formula  theory  remark  Γ_edge per path for hops along the step foot at 25 °C [s⁻¹]  Γ_edge per path for hops along the step foot at 100 °C [s⁻¹]  Γ_edge per path for hops along the step foot at 250 °C [s⁻¹]  Γ_edge per path for hops along the step foot at 400 °C [s⁻¹]
a single Sb adatom at an A step (with a square microfacet) of Ag(111)  transition-state theory on RPBE with r²SCAN+rVV10's prefactor  the same calculation in r2SCAN+rVV10 missed its lab check on barriers  1.4e+06  2.5e+07  6.8e+08  4.2e+09